We ran crystal optics for second-harmonic generation (r²SCAN's bands, shifted to HSE06's gap) on ordered In0.75Ga0.25P (I-42m) (wavelength: 2090) and found that its Δn(2090 nm) is 0.008.